formula & space group & case & functional & result \\
\hline
rhombohedral B$_{14}$As$_{3}$P$_{11}$ & R3m & H interstitial defect & r2SCAN+rVV10, against HSE06's band edges & deepest defect energy level (above the VBM or below the CBM, whichever is closer) 0.41 eV; donor ionisation energy (E$_{C}$ − E$_{D}$) 0.91 eV; acceptor charge transition level referenced to the VBM 0.41 eV; defect formation energy of interstitial hydrogen in the +1 charge state for E$_{F}$ at the top of the valence band 2.90 eV \\
hexagonal MgReN$_{2}$ & P6$_{3}$/mmc & - & DFT-r2SCAN & average volume per atom 9.7 Å3/atom \\
(1 1 4)-oriented tetragonal TaNb$_{2}$Ni$_{9}$ surface & I4/mmm & spin polarisation off & DFT-r2SCAN & surface energy 2.66 J/m² \\
tetragonal Na$_{3}$Cu$_{26}$ & P4/mmm & - & DFT-r2SCAN & magnetization M 0.00 μ_B/atom \\